Computed values

- Ni5Rh6Cu [Immm]: r²SCAN average volume per atom 12.5 Å³ per atom
- SrAu6Al3 [P1]: r²SCAN average volume per atom 20.2 Å³ per atom
- CrMg2Pd8 [C2/m, #12]: r²SCAN average volume per atom 15.1 Å³ per atom
- Cu3Se8 [R-3, #148]: r²SCAN average volume per atom 20.6 Å³ per atom
- Au2MgZn [P63/mmc, #194]: r²SCAN average volume per atom 17.9 Å³ per atom
- Au5Ba2Zn5 [Amm2, #38]: r²SCAN average volume per atom 21.1 Å³ per atom
- MnZn6Zr2 [P-3m1, #164]: r²SCAN average volume per atom 16.0 Å³ per atom
- Ga3IrZr2 [Cm, #8]: r²SCAN average volume per atom 17.4 Å³ per atom
- Ge2Mg2Rh [C2/m, #12]: r²SCAN average volume per atom 17.8 Å³ per atom
- AlTiZn [P-6m2, #187]: r²SCAN average volume per atom 15.3 Å³ per atom
- CoGa8Mg2 [P4/mmm, #123]: r²SCAN average volume per atom 16.6 Å³ per atom
- FrS3Sn [P-1, #2]: r2SCAN+rVV10 average volume per atom 31.1 Å³ per atom
- Cs2Sb2SrYb [P-4m2, #115]: r2SCAN+rVV10 average volume per atom 44.4 Å³ per atom
- La3OSi2 [C2/c, #15]: r²SCAN average volume per atom 25.3 Å³ per atom
- I3Sc2 [C2/m, #12]: r2SCAN+rVV10 average volume per atom 34.3 Å³ per atom
- Sr2CuAuP2 [P-6m2]: r²SCAN average volume per atom 22.0 Å³ per atom